{"compound": "Be2SSe", "space_group": "I-42d, no. 122", "system": "5 GPa", "method": "PBEsol", "frequency of the lowest Γ-point optical mode (negative values denote imaginary frequencies) [cm-1]": 154.8, "average lattice thermal conductivity at 300 K [W/m-K]": 72.35, "κL (⊥ c, 300 K) [W/m-K]": 71.50, "lattice thermal conductivity parallel to c (300 K) [W/m-K]": 74.06, "κl,avg (300 K, no isotope scattering) [W/m-K]": 96.32}
{"compound": "Al2Ni3Co", "space_group": "P2/m, no. 10", "method": "r2SCAN", "remark": "doubtful", "frequency of the lowest Γ-point optical mode (negative values denote imaginary frequencies) [cm-1]": 112.5}
{"compound": "SiGeO4", "space_group": "Cc, no. 9", "system": "+0.8% isotropic strain within the (001) plane", "method": "r2SCAN", "frequency of the lowest Γ-point optical mode (negative values denote imaginary frequencies) [cm-1]": 30.78, "orientationally averaged electronic relative permittivity εr,∞": 2.331, "directionally averaged long-wavelength refractive index": 1.527}
{"compound": "MgSrS2O8", "space_group": "R-3, no. 148", "method": "r²SCAN+D4", "frequency of the lowest Γ-point optical mode (negative values denote imaginary frequencies) [cm-1]": 108.7, "orientationally averaged electronic relative permittivity εr,∞": 2.647, "directionally averaged long-wavelength refractive index": 1.627, "signed birefringence (nε − nω)": -0.025}
{"compound": "CuNiSn", "space_group": "P4/nmm", "method": "MACE-MPA-0 (machine-learned potential)", "frequency of the lowest Γ-point optical mode (negative values denote imaginary frequencies) [cm-1]": 78.09}
{"compound": "ZnPt3CaSr", "space_group": "R3m, no. 160", "system": "20 GPa", "method": "PBEsol", "frequency of the lowest Γ-point optical mode (negative values denote imaginary frequencies) [cm-1]": 83.02}
{"compound": "Pt2Mo-type Ni2V", "space_group": "Immm, no. 71", "system": "-0.8% isotropic strain within the (001) plane", "method": "HSE06", "frequency of the lowest Γ-point optical mode (negative values denote imaginary frequencies) [cm-1]": 189.5}
{"compound": "ZrTeHCl", "space_group": "R3m, no. 160", "method": "SevenNet-0+D3(BJ) (machine-learned potential)", "frequency of the lowest Γ-point optical mode (negative values denote imaginary frequencies) [cm-1]": 91.05}
{"compound": "Sc6As2PS3", "space_group": "C2/m, no. 12", "method": "r2SCAN", "frequency of the lowest Γ-point optical mode (negative values denote imaginary frequencies) [cm-1]": 131.7}
{"compound": "Ga2Au2P2SbAs", "space_group": "P2, no. 3", "method": "PET-OMAD-S (machine-learned potential)", "frequency of the lowest Γ-point optical mode (negative values denote imaginary frequencies) [cm-1]": 49.06}
{"compound": "Ca2InCuP2", "space_group": "P-6m2", "system": "on the lattice of Ca2AuCuP2", "method": "HSE06", "frequency of the lowest Γ-point optical mode (negative values denote imaginary frequencies) [cm-1]": -147.8}
{"compound": "Ag4ScZr3", "space_group": "I4mm, no. 107", "method": "MACE-MPA-0 (machine-learned potential)", "frequency of the lowest Γ-point optical mode (negative values denote imaginary frequencies) [cm-1]": 59.60}
{"compound": "Sn3CuBa", "space_group": "I4mm, no. 107", "method": "MACE-MPA-0 (machine-learned potential)", "frequency of the lowest Γ-point optical mode (negative values denote imaginary frequencies) [cm-1]": 57.88}
{"compound": "AuLiIn2O4", "space_group": "P-6m2", "system": "at 4 GPa", "method": "HISS", "frequency of the lowest Γ-point optical mode (negative values denote imaginary frequencies) [cm-1]": -139.7}
{"compound": "ZnCaSi", "space_group": "Imma, no. 74", "method": "PET-OMAD-S (machine-learned potential)", "frequency of the lowest Γ-point optical mode (negative values denote imaginary frequencies) [cm-1]": -65.55}
{"compound": "AgY2Li", "space_group": "P4/mmm, no. 123", "method": "PBEsol", "frequency of the lowest Γ-point optical mode (negative values denote imaginary frequencies) [cm-1]": 86.20}
{"compound": "SiSn", "space_group": "Pmm2, no. 25", "method": "PBEsol", "frequency of the lowest Γ-point optical mode (negative values denote imaginary frequencies) [cm-1]": 57.56, "average lattice thermal conductivity at 300 K [W/m-K]": 26.57, "κl,avg (300 K, no isotope scattering) [W/m-K]": 29.17}
{"compound": "AlGa3P2Sb2", "space_group": "Pmm2, no. 25", "method": "optPBE-vdW", "frequency of the lowest Γ-point optical mode (negative values denote imaginary frequencies) [cm-1]": 47.58}
{"compound": "Sn2HgMgP4", "space_group": "I-4, no. 82", "method": "HSE06", "frequency of the lowest Γ-point optical mode (negative values denote imaginary frequencies) [cm-1]": 55.83}
{"compound": "Pt3Au2", "space_group": "P-3m1", "system": "+2% biaxial strain in the (11-20) plane", "method": "PET-OMAD-S (machine-learned potential)", "frequency of the lowest Γ-point optical mode (negative values denote imaginary frequencies) [cm-1]": 20.14}
{"compound": "SnZrHf2Se8", "space_group": "P3m1, no. 156", "system": "applied [11-20]–[0001] shear of +3.6%", "method": "rVV10", "frequency of the lowest Γ-point optical mode (negative values denote imaginary frequencies) [cm-1]": 12.32}
{"compound": "NbCrSr2O6", "space_group": "C2/m, no. 12", "system": "2 GPa", "method": "HSE06", "remark": "not the ground state", "frequency of the lowest Γ-point optical mode (negative values denote imaginary frequencies) [cm-1]": 33.76}
{"compound": "GaAlIn2Se4", "space_group": "I-42m, no. 121", "system": "at the lattice parameters of In2AlGaTe4", "method": "r2SCAN", "frequency of the lowest Γ-point optical mode (negative values denote imaginary frequencies) [cm-1]": -49.61}
{"compound": "GaInCu2Se2S2", "space_group": "Fmm2, no. 42", "system": "uniaxial strain ε = -2.25% along [010]", "method": "PBEsol", "frequency of the lowest Γ-point optical mode (negative values denote imaginary frequencies) [cm-1]": 57.66}